Calculated properties

Crystal; Symmetry; Case; Functional; net spin magnetisation per cell [μB]; Largest on-site spin moment [μB]
monoclinic dicesium manganese tetrachloride; C2/m, No. 12; neutral O_i center, 28-atom cell; DFT-r2SCAN; 0.000; 4.467